formula, symmetry, method, calculated energy gap Eg of the crystal forming the junction (spin-orbit interaction included) [eV]
tetragonal silicon dioxide (SiO2), #122, "HSE06 with spin-orbit coupling, on the junction's k-mesh", 7.71